Simulation summary

We ran DFT-r2SCAN on RaBaPd$_2$P$_2$(10$\bar{1}$) in P2$_1$ and found that its surface formation energy is 0.67 J m⁻².